DFT results

r2SCAN gives Zr5Ir3 [P6122] a density ρ of 10.97 g/cm³, a decomposition energy ΔE_d (compound minus competing phases) of -8 meV atom⁻¹, a cohesive energy of 7.05 eV atom⁻¹ and a DOS at E_F of 0.73 per eV per atom.
r2SCAN predicts that Co2Tb4C3 [#10] has a density ρ of 8.15 g/cm³, a decomposition energy ΔE_d (compound minus competing phases) of -23 meV atom⁻¹ and a DOS at E_F of 0.37 per eV per atom.
r2SCAN gives Ag5Mg2Li2 [#2] a density ρ of 6.44 g/cm³, a decomposition energy ΔE_d (compound minus competing phases) of 26 meV atom⁻¹, a cohesive energy of 2.48 eV atom⁻¹ and a DOS at E_F of 0.28 per eV per atom.
r2SCAN predicts that La4B2N5 [#12] has a density ρ of 6.53 g/cm³, a decomposition energy ΔE_d (compound minus competing phases) of -1 meV atom⁻¹, a cohesive energy of 6.26 eV atom⁻¹ and a DOS at E_F of 0.11 per eV per atom.